First-principles data

Ba$_2$ZrTiO$_6$ (Fm$\bar{3}$m, #225), neutral fluorine at an interstitial site ($\mathrm{F_{i}}$), 30 atoms per supercell by SOGGA -> net μ$_{spin}$ per cell 1 μB, maximum local spin moment 0.467 μB
Na$_2$SnF$_6$ (P$\bar{3}$1m, #162), substitutional oxygen on the fluorine site (OF), 1/36 substitution by r²SCAN+D3(BJ)-ATM -> net μ$_{spin}$ per cell 1 μB, maximum local spin moment 0.872 μB
Rb$_2$CaCdF$_6$ (Fm$\bar{3}$m, #225), neutral calcium self-interstitial ($\mathrm{Ca_{i}}$), 40 atoms per supercell by DFT-LDA -> net μ$_{spin}$ per cell 0.000 μB, maximum local spin moment 0.000 μB
rhombohedral perovskite KNbO$_3$, substitutional gallium on the niobium site (GaNb), 1/9 substitution by r²SCAN+rVV10 -> net μ$_{spin}$ per cell 2 μB, maximum local spin moment 0.108 μB